Calculated properties

Li2 Na2 O4 Ti1 (space group C2/m) was studied in r2SCAN, where its mean distance from the Ti site to its 6 nearest neighbours equals 2.008 Å.

Within r2SCAN, TiSiO4 (space group P2/c) is found to have a mean distance from the Ti site to its 6 nearest neighbours of 1.966 Å.

C3 Ti2 W1 (space group Cm) was studied in r2SCAN, where its mean distance from the Ti site to its 6 nearest neighbours equals 2.228 Å.

Hf2TiS4Se2 (space group Cm) was studied in r2SCAN+D3(BJ), where its mean distance from the Ti site to its 6 nearest neighbours equals 2.490 Å.

Within r2SCAN, N4 Ti3 (space group C2/m) is found to have a mean distance from the Ti site to its 6 nearest neighbours of 2.069 Å.

Ti2MoS5Se (space group Cm) was studied in r2SCAN+D3(BJ), where its mean distance from the Ti site to its 6 nearest neighbours equals 2.439 Å.

S2 Se4 Ti2 W1 (space group Cm) was studied in r2SCAN+D3(BJ), where its mean distance from the Ti site to its 6 nearest neighbours equals 2.518 Å.

Within r2SCAN, TiW2CN2 (space group Cm) is found to have a mean distance from the Ti site to its 6 nearest neighbours of 2.183 Å.